Task: estimate the r2SCAN+rVV10 result for ZnCeCsS3 in No. 63.
Answer: Cs-site V_zz 4.56 ×10²¹ V/m², Cs quadrupolar asymmetry parameter η_Q 0.77, Cs quadrupolar coupling constant C_Q (absolute value) 0.378 MHz, highest-frequency Cs NQR line 0.076 MHz, Zn-site V_zz -5.26 ×10²¹ V/m² and Zn quadrupolar asymmetry parameter η_Q 0.02

Task: estimate the r2SCAN+rVV10 result for C8H12Br2Se in No. 15.
Answer: Se-site V_zz -56.7 ×10²¹ V/m², Se quadrupolar asymmetry parameter η_Q 0.38, Br-site V_zz 64.7 ×10²¹ V/m², Br quadrupolar asymmetry parameter η_Q 0.02, Br quadrupolar coupling constant C_Q (absolute value) 483 MHz and highest-frequency Br NQR line 241 MHz

Q: What does r²SCAN give for NbNi6Sb in Pmm2?
A: The Nb-site V_zz is 3.75 ×10²¹ V/m², the Nb quadrupolar asymmetry parameter η_Q is 0.50, the Nb quadrupolar coupling constant C_Q (absolute value) is 29.0 MHz, the highest-frequency Nb NQR line is 4.74 MHz, the Sb-site V_zz is 1.50 ×10²¹ V/m² and the Sb quadrupolar asymmetry parameter η_Q is 0.34.

Q: What does r²SCAN give for SrTcMnP2 in I-4m2?
A: The P-site V_zz is -0.19 ×10²¹ V/m² and the P quadrupolar asymmetry parameter η_Q is 0.79.

Q: What does r2SCAN+rVV10 give for orthorhombic L-cysteine (C3H7NO2S)?
A: The N-site V_zz is 2.67 ×10²¹ V/m², the N quadrupolar asymmetry parameter η_Q is 0.54, the N quadrupolar coupling constant C_Q (absolute value) is 1.32 MHz, the highest-frequency N NQR line is 1.17 MHz, the S-site V_zz is -22.6 ×10²¹ V/m² and the S quadrupolar asymmetry parameter η_Q is 0.72.

Task: estimate the r²SCAN result for SnPt2SrGe in No. 129.
Answer: Ge-site V_zz -3.51 ×10²¹ V/m², Ge quadrupolar asymmetry parameter η_Q 0.00, Ge quadrupolar coupling constant C_Q (absolute value) 16.6 MHz and highest-frequency Ge NQR line 2.77 MHz

Task: estimate the r2SCAN+rVV10 result for ZrSnBi in P4/nmm.
Answer: Bi-site V_zz 18.3 ×10²¹ V/m², Bi quadrupolar asymmetry parameter η_Q 0.00, Bi quadrupolar coupling constant C_Q (absolute value) 187 MHz and highest-frequency Bi NQR line 31.2 MHz

Q: What does r²SCAN give for Al4Au2Sr in No. 62?
A: The Sr-site V_zz is 2.13 ×10²¹ V/m², the Sr quadrupolar asymmetry parameter η_Q is 0.46, the Sr quadrupolar coupling constant C_Q (absolute value) is 15.7 MHz and the highest-frequency Sr NQR line is 2.58 MHz.

Task: estimate the r²SCAN result for Pb3TlCa4 in No. 123.
Answer: Tl-site V_zz 13.2 ×10²¹ V/m² and Tl quadrupolar asymmetry parameter η_Q 0.00

Q: What does r²SCAN give for PdTeO4 in No. 60?
A: The Te-site V_zz is -23.6 ×10²¹ V/m² and the Te quadrupolar asymmetry parameter η_Q is 0.09.

Q: What does r²SCAN give for Sr3B2S6 in No. 12?
A: The B-site V_zz is 2.37 ×10²¹ V/m², the B quadrupolar asymmetry parameter η_Q is 0.27, the B quadrupolar coupling constant C_Q (absolute value) is 2.32 MHz and the highest-frequency B NQR line is 1.18 MHz.

Task: estimate the r2SCAN+U+rVV10 result for RhCu2Br6 in No. 12.
Answer: Cu-site V_zz -5.95 ×10²¹ V/m², Cu quadrupolar asymmetry parameter η_Q 0.01, Cu quadrupolar coupling constant C_Q (absolute value) 31.7 MHz, highest-frequency Cu NQR line 15.8 MHz, Rh-site V_zz -2.83 ×10²¹ V/m² and Rh quadrupolar asymmetry parameter η_Q 0.54